crystal; space group; case; functional; result
AuAg2; Immm; (100) surface, 7.1 Å film; SevenNet-0 (machine-learned potential); surface energy γ 0.9 J/m²
ordered Mg₀.₇₅Hg₀.₂₅Te; P4̄3m, no. 215; In atom occupying a Hg lattice site (In_Hg), 1 out of 4; r²SCAN; "a 6.514 Å; average distance from the impurity site to the 4 nearest atoms 2.942 Å; volumetric strain based on volume per atom 1.047 %"